Calculations on Mn substituting for C in 4H-carborundum (P6₃mc) (4H, C(k) site, q = +2, 3 unpaired electrons, off-center Mn resembling an interstitial-vacancy pair) with PBEsol (partly with r2SCAN force constants) + T-matrix (remark: not checked against measurements; the defect's scattering is probably a little low; a charged defect's resonance can depend on the cell's size; leaves out scattering by the defect's spin or reorientation; from a small supercell, whose images affect the defect strongly) yield a lowest resonant phonon-scattering frequency (sharp or broad, from the scattering phase shifts) of 3.5 THz.
Calculations on As_B in c-boron monophosphide (neutral) with PBEsol (partly with r2SCAN force constants) + T-matrix (remark: not checked against measurements; rough, as its electronic state depends on the k-points) yield a lowest resonant phonon-scattering frequency (sharp or broad, from the scattering phase shifts) of 3.3 THz.
Calculations on a vacant O lattice site in IGZO (ZnInGaO4) (R3m) (ordered model, (1 Zn + 3 In)-coordinated O site, neutral) with PBEsol (partly with r2SCAN force constants) + T-matrix (remark: not checked against measurements; the real, disordered material conducts heat much less well; a lower structure may have been missed; this charge state may not be the stable one) yield a lowest resonant phonon-scattering frequency (sharp or broad, from the scattering phase shifts) of 1.6 THz.
Calculations on P_In in bixbyite indium sesquioxide (Ia-3) (C2-symmetric In site, charge +2) with PBEsol (partly with r2SCAN force constants) + T-matrix (remark: not checked against measurements; the defect's scattering is probably a little low; a charged defect's resonance can depend on the cell's size) yield a lowest resonant phonon-scattering frequency (sharp or broad, from the scattering phase shifts) of 2.1 THz.
With PBEsol (partly with r2SCAN force constants) + T-matrix, we obtain for Bi_C in diamond (carbon) (neutral, 1 unpaired electron) (remark: not checked against measurements; leaves out scattering by the defect's spin or reorientation; from a small supercell, whose images affect the defect strongly) a lowest resonant phonon-scattering frequency (sharp or broad, from the scattering phase shifts) of 3.8 THz.
With r2SCAN + T-matrix, we obtain for Cr_Sn in cassiterite (stannic oxide) (neutral, 2 unpaired electrons) (remark: not checked against measurements; leaves out scattering by the defect's spin or reorientation) a lowest resonant phonon-scattering frequency (sharp or broad, from the scattering phase shifts) of 4.3 THz.
With r2SCAN + T-matrix, we obtain for Ni_B in c-boron nitride (neutral, 3 unpaired electrons) (remark: not checked against measurements; leaves out scattering by the defect's spin or reorientation) a lowest resonant phonon-scattering frequency (sharp or broad, from the scattering phase shifts) of 7.4 THz.
With HSE06 (partly with r2SCAN force constants) + T-matrix, we obtain for Na on Ga's site in zinc-blende GaAs (F-43m) (charge -2) (remark: not checked against measurements; the defect's scattering is probably a little low; a charged defect's resonance can depend on the cell's size) a lowest resonant phonon-scattering frequency (sharp or broad, from the scattering phase shifts) of 1.5 THz.
With r2SCAN + T-matrix, we obtain for Ti on Si's site in diamond cubic Si (Fd-3m) (neutral) (remark: not checked against measurements) a lowest resonant phonon-scattering frequency (sharp or broad, from the scattering phase shifts) of 2.9 THz.
With r2SCAN + T-matrix, we obtain for Fe_i in beta-gallia (charge +3, 5 unpaired electrons) (remark: not checked against measurements; the defect's scattering is probably a little low; a charged defect's resonance can depend on the cell's size; leaves out scattering by the defect's spin or reorientation) a lowest resonant phonon-scattering frequency (sharp or broad, from the scattering phase shifts) of 2.2 THz.
With PBEsol (partly with r2SCAN force constants) + T-matrix, we obtain for H on N's site in β-Si3N4 (P63/m) (2c (on the threefold axis) N site, charge +2) (remark: not checked against measurements; the defect's scattering is probably a little low; a charged defect's resonance can depend on the cell's size; this method makes the pure crystal's conductivity far too high; rough, as a distortion around the defect is nearly unstable) a lowest resonant phonon-scattering frequency (sharp or broad, from the scattering phase shifts) of 3.6 THz.
Calculations on Ge_In in indium(III) phosphide (InP) (charge +1) with HSE06 (partly with r2SCAN force constants) + T-matrix (remark: not checked against measurements; the defect's scattering is probably a little low; a charged defect's resonance can depend on the cell's size) yield a lowest resonant phonon-scattering frequency (sharp or broad, from the scattering phase shifts) of 3.0 THz.
Calculations on O_P in B3 aluminium phosphide (charge -1, O relaxed off the site) with PBEsol (partly with r2SCAN force constants) + T-matrix (remark: not checked against measurements; the defect's scattering is probably a little low; a charged defect's resonance can depend on the cell's size) yield a lowest resonant phonon-scattering frequency (sharp or broad, from the scattering phase shifts) of 5.9 THz.
With PBEsol (partly with r2SCAN force constants) + T-matrix, we obtain for Cl_As in cubic boron monoarsenide (F-43m) (neutral, 2 unpaired electrons) (remark: not checked against measurements; leaves out scattering by the defect's spin or reorientation; from a small supercell, whose images affect the defect strongly) a lowest resonant phonon-scattering frequency (sharp or broad, from the scattering phase shifts) of 3.0 THz.
Calculations on interstitial O in wurtzite GaN (P63mc) (neutral) with HSE06 (partly with r2SCAN force constants) + T-matrix (remark: not checked against measurements) yield a lowest resonant phonon-scattering frequency (sharp or broad, from the scattering phase shifts) of 2.7 THz.